First-principles data

With HSE06, we obtain for Pb4CdS3Se2 (I4mm) a calculated band gap of 0.78 eV. Calculations on Cd3S2Te (Cmc21) with PET-OMAD-S (machine-learned potential) yield a volume of 27.5 Å³ per atom. Calculations on InNiO2 (C2/m, monoclinic) with HSE06 yield a calculated band gap of 0.00 eV. Calculations on Hg8Se3Te5 (P3m1, trigonal) with PET-OMAD-S (machine-learned potential) yield an elastic constant C44 of 10.24 GPa, a Poisson's ratio (Hill average) of 0.375, a longitudinal speed of sound in a polycrystal of 2.720 km/s, a transverse speed of sound in a polycrystal of 1.215 km/s and an elastic Debye temperature of 128.0 K. With SOGGA11, we obtain for AlAs3BGa (P3m1, trigonal) (ε_biax = +3% in the (0001) plane) an energy relative to the unstrained cell of 17.59 meV/atom and a mean in-plane stress, positive in tension of 4.553 GPa. Calculations on InS2Sb (P4/mmm, tetragonal) with HSE06 yield an energy of formation of -0.12 eV per atom. Calculations on Sn2PbTe3 (P6322) with LDA (remark: doubtful: it includes the strain energy of another functional's geometry) yield an energy of formation of -0.22 eV per atom. With LDA, we obtain for GaMg3O6Sc (R3m, rhombohedral) an energy of formation of -3.05 eV per atom. With GW (G0W0 from HSE06), we obtain for Al5As2Sb3 (R3m) a calculated smallest direct gap of 1.679 eV. With r2SCAN, we obtain for GeLiO5Ta (C2/c, monoclinic) (remark: without LO-TO splitting) a top optical phonon of 931 cm⁻¹. Calculations on Fe4GeSi3Y2 (Amm2, orthorhombic) (ε_biax = -2.4% in the (001) plane) with r2SCAN yield a lowest optical phonon at the zone centre (negative if imaginary) of 106.8 cm⁻¹. With r2SCAN, we obtain for O2Sc2Se (P-3m1, trigonal) a mean electron mass of 0.77 electron masses.